Formula & Space group & Case & Functional & Remark & Result \\
\hline
HfNb2C3 & P-3m1 & W substituting for Nb, 1 in 8 & HSE06 & doubtful: the cell isn't fully relaxed & DOS within ~0.4 eV of E$_{F}$ 0.244 states/eV per atom \\
barium silver bismuth arsenide (BaAg$_{2}$BiAs) & P4/nmm & Rb on the Ba site, 1 in 8 & LDA & - & DOS within ~0.4 eV of E$_{F}$ 0.304 states/eV per atom \\
Ge$_{2}$SbS$_{3}$ & P$\bar{1}$ & neutral Sb vacancy, 36-atom cell & BEEF-vdW & - & DOS within ~0.4 eV of E$_{F}$ 0.209 states/eV per atom \\
Y$_{8}$As$_{3}$Te$_{4}$Se & R$\bar{3}$m & Lu on the Y site (next to 3 As and 3 Te), 1 in 16 & HSE06 & - & DOS within ~0.4 eV of E$_{F}$ 0.329 states/eV per atom \\
WSeTe & - & 2D form & r²SCAN & - & DOS within ~0.4 eV of E$_{F}$ 0.233 states/eV per atom \\
magnesium lanthanum iron oxide (MgLa$_{2}$FeO$_{6}$) & R$\bar{3}$ & neutral O vacancy, 40-atom cell & HSE06 & - & DOS within ~0.4 eV of E$_{F}$ 0.001 states/eV per atom; total magnetization of the cell 18 Bohr magnetons; maximum local spin moment 4.126 Bohr magnetons \\
GaAl$_{3}$N$_{2}$Sb$_{2}$ & Cmm2 & S on the Sb site, 1 in 8 & MS-B86bl & - & DOS within ~0.4 eV of E$_{F}$ 0.222 states/eV per atom \\
Pd$_{2}$ZnIn intermetallic & Fm$\bar{3}$m & neutral Pd vacancy, 32-atom cell & r²SCAN+SOC & - & DOS within ~0.4 eV of E$_{F}$ 0.312 states/eV per atom \\
calcium nickel aluminum silicide (Ca$_{2}$Ni$_{3}$AlSi$_{4}$) & P$\bar{4}$m2 & Sn on the Al site, 1 in 4 & HISS & - & DOS within ~0.4 eV of E$_{F}$ 0.285 states/eV per atom \\
MgZr$_{2}$Mo intermetallic & P4/mmm & neutral Mo-on-Mg antisite, 32-atom cell & r²SCAN+SOC & - & DOS within ~0.4 eV of E$_{F}$ 0.936 states/eV per atom \\
tantalum carbide (TaC) & I4/mmm & under -1.6% of biaxial strain in the (001) plane & GGA-PBEsol & - & DOS within ~0.4 eV of E$_{F}$ 0.301 states/eV per atom \\
Pt3Ag3Te8 & R-3m & - & GGA-PBEsol & - & DOS within ~0.4 eV of E$_{F}$ 0.524 states/eV per atom \\
copper indium gallium oxide (CuInGa$_{4}$O$_{8}$) & F$\bar{4}$3m & neutral In-on-Ga antisite, 28-atom cell & GGA-PBEsol & - & DOS within ~0.4 eV of E$_{F}$ 0.425 states/eV per atom; spin polarisation of the electronic states near the Fermi level -11.85 %; total magnetization of the cell 0.217 Bohr magnetons; maximum local spin moment 0.103 Bohr magnetons \\
AuGa intermetallic & Pnma & Al on the Ga site, 1 in 16 & HSE06 & doubtful: it relaxed to a cell whose proportions differ from the given one's by over 8% & DOS within ~0.4 eV of E$_{F}$ 0.217 states/eV per atom \\
1T-TiSe$_{2}$ & P$\bar{3}$m1 & - & rVV10 & - & DOS within ~0.4 eV of E$_{F}$ 0.408 states/eV per atom \\
Fe$_{7}$Co$_{5}$Pd$_{2}$ intermetallic & P4/mmm & Ir on the Co site (13-fold site), 20% Ir & GGA-PBEsol & - & DOS within ~0.4 eV of E$_{F}$ 0.937 states/eV per atom; spin polarisation of the electronic states near the Fermi level -42.79 %; total magnetization of the cell 26.94 Bohr magnetons; maximum local spin moment 2.868 Bohr magnetons \\